Simulation summary

Calculations on monoclinic BiAgCa2S4 (P21/m) with r²SCAN yield a ρ of 4.77 g/cc, a formation energy ΔE_cp relative to the most competing phases of 19 meV/atom and a cohesive energy of 4.01 eV/atom. With r2SCAN+D4, we obtain for monoclinic C2S2Cl4 (P21/c) a ρ of 2.16 g/cc and a formation energy ΔE_cp relative to the most competing phases of 219 meV/atom. With r²SCAN, we obtain for KMnO2 (C2/m) a ρ of 3.86 g/cc, a formation energy ΔE_cp relative to the most competing phases of 111 meV/atom, a cohesive energy of 4.33 eV/atom and a density of states at the Fermi level of 0.21 per eV per atom. With GGA-PBE, we obtain for cubic PtLu (Pm-3m) a ρ of 15.20 g/cc, a formation energy ΔE_cp relative to the most competing phases of 40 meV/atom, a cohesive energy of 6.08 eV/atom and a density of states at the Fermi level of 0.51 per eV per atom.